Calculated properties

Crystal & Symmetry & Functional & Remark & Result \\
\hline
Mg$_6$NiFeO$_8$ & I4/mmm & r²SCAN+U & - & maximum local magnetic moment 3.37 μB; saturation magnetic polarisation J$_s$ 0.16 T; FM stabilisation energy against the most favourable competing order -113 meV per magnetic atom \\
CrSi2N4 & R3m & r2SCAN & - & maximum local magnetic moment 1.06 μB; saturation magnetic polarisation J$_s$ 0.00 T; FM stabilisation energy against the most favourable competing order -63 meV per magnetic atom \\
AgPt$_{17}$S$_{36}$ & P-3m1 & HSE06+D3 & the magnetic order is undecided & maximum local magnetic moment 0.27 μB; saturation magnetic polarisation J$_s$ 0.02 T \\
CuV$_2$O$_4$ & Fd-3m & r2SCAN & - & maximum local magnetic moment 1.30 μB; saturation magnetic polarisation J$_s$ 0.49 T; abs(P(E$_F$)) 100 % \\
FeTi$_4$Ge$_3$O$_{16}$ & Pmmm & r²SCAN+U & - & maximum local magnetic moment 3.57 μB; saturation magnetic polarisation J$_s$ 0.20 T; abs(P(E$_F$)) 69 %; FM stabilisation energy against the most favourable competing order 15 meV per magnetic atom \\
LiSr$_6$La$_2$V$_3$O$_{16}$ & P-1 & r²SCAN+U & the magnetic order is undecided & maximum local magnetic moment 0.74 μB; saturation magnetic polarisation J$_s$ 0.00 T; FM stabilisation energy against the most favourable competing order 0.0 meV per magnetic atom \\
Li$_9$Mo$_{13}$O$_{24}$ & C2/m & r²SCAN+U & - & maximum local magnetic moment 1.75 μB; saturation magnetic polarisation J$_s$ 0.07 T; FM stabilisation energy against the most favourable competing order -193 meV per magnetic atom \\
Ni$_{24}$Ge$_7$S$_6$ & P1 & r²SCAN+rVV10 & the magnetic order is undecided & maximum local magnetic moment 0.29 μB; saturation magnetic polarisation J$_s$ 0.04 T; abs(P(E$_F$)) 7 %; FM stabilisation energy against the most favourable competing order 0.0 meV per magnetic atom \\